Simulation summary

MgInBr3 (Pnma); HSE06+D3; E_f -1.28 eV atom⁻¹